Calculated properties

With HSE06, we obtain for interstitial O in alpha-quartz silica (charge -1, spin 1/2, about C1 symmetry, nucleus: O with 2 Si at 1.69 to 1.80 Å, part of the defect, 1.98 Å from the atom with the most spin) (remark: the sign means little, as η is near 1) a ¹⁷O quadrupolar coupling constant C_Q of 6.21 MHz and a quadrupole asymmetry parameter of 0.99.